DFT results

crystal & functional & remark & result \\
\hline
migration of B atoms through the bulk copper lattice & RPBE & the same calculation in r2SCAN missed its lab check & migration barrier of the interstitial B 0.88 eV \\
GB diffusion of B in fcc Rh, Σ9 (221)[1-10] symmetric tilt boundary & GGA-PBEsol & the same calculation in r2SCAN missed its lab check & migration barrier of the interstitial B (along [1-10]) 0.43 eV; migration barrier of the interstitial B (along [11-4]) 2.69 eV \\
intergranular diffusion of boron along the Σ3(112)[1-10] symmetrical tilt boundary of bcc tungsten & r²SCAN & this method missed its lab check & migration barrier of the interstitial B (along [1-10]) 2.52 eV; migration barrier of the interstitial B (along [11-1]) 2.85 eV \\